Calculated properties

* hexagonal ScAgO2 (P63/mmc): DFT-PBEsol electron effective mass m* 0.58 m_0